SrPd$_6$Sn$_4$ (No. 187) by r2SCAN+rVV10 → density 9.37 g/cm³, energy above competing phases 10 meV/atom, cohesive energy 4.50 eV/atom, states at Fermi level 0.34 per eV per atom
Ni2HfSb (P63/mmc) by DFT-r2SCAN → density 11.15 g/cm³, energy above competing phases 50 meV/atom, cohesive energy 5.09 eV/atom, states at Fermi level 0.66 per eV per atom
Hf$_2$TiTe$_2$ (No. 139) by optB86b-vdW → density 9.29 g/cm³, energy above competing phases 33 meV/atom, states at Fermi level 0.67 per eV per atom
CaPr$_2$BeO$_5$ (No. 33) by DFT-r2SCAN → density 6.07 g/cm³, energy above competing phases -17 meV/atom
NaInTi(PO$_4$)$_2$(SO$_4$) (No. 9) by DFT-r2SCAN → density 3.29 g/cm³, energy above competing phases 41 meV/atom, cohesive energy 5.19 eV/atom
ScFeCo$_2$ (No. 166) by DFT-r2SCAN → density 6.68 g/cm³, energy above competing phases 41 meV/atom, cohesive energy 4.76 eV/atom, states at Fermi level 0.66 per eV per atom
MgSbF5 (P21/c) by DFT-r2SCAN → density 4.17 g/cm³, energy above competing phases 39 meV/atom, cohesive energy 4.26 eV/atom
ditungsten nitride (No. 194) by r2SCAN+rVV10 → density 17.55 g/cm³, energy above competing phases 56 meV/atom, cohesive energy 7.48 eV/atom, states at Fermi level 0.53 per eV per atom [experimental value: W2N (cubic, Fm-3m): density = 17.8 g/cm³ (298 K)]
Sm$_6$RuO$_{12}$ (No. 148) by DFT-r2SCAN → density 7.24 g/cm³, energy above competing phases 31 meV/atom
Sc2OsPt (Fm-3m) by r2SCAN+rVV10 → density 11.82 g/cm³, energy above competing phases 42 meV/atom, cohesive energy 6.69 eV/atom, states at Fermi level 0.21 per eV per atom
Ni3C (R-3c) by DFT-r2SCAN → density 8.15 g/cm³, energy above competing phases 76 meV/atom, cohesive energy 5.32 eV/atom, states at Fermi level 0.67 per eV per atom [experimental value: Ni3C (trigonal, R-3c): density = 7.957 g/cm³]
BaAg$_2$SiS$_4$ (No. 23) by r2SCAN+rVV10 → density 4.67 g/cm³, energy above competing phases -25 meV/atom, cohesive energy 4.28 eV/atom
WFeB (No. 62) by DFT-r2SCAN → density 13.25 g/cm³, energy above competing phases 14 meV/atom, cohesive energy 6.58 eV/atom, states at Fermi level 0.57 per eV per atom
ScGeO (No. 129) by DFT-r2SCAN → density 4.73 g/cm³, energy above competing phases 88 meV/atom, cohesive energy 5.84 eV/atom, states at Fermi level 0.18 per eV per atom
DyTl$_7$ (No. 225) by DFT-r2SCAN → density 11.77 g/cm³, energy above competing phases 32 meV/atom, states at Fermi level 0.46 per eV per atom
NaGdBi (No. 139) by r2SCAN+rVV10 → density 6.57 g/cm³, energy above competing phases 175 meV/atom, cohesive energy 3.23 eV/atom, states at Fermi level 0.32 per eV per atom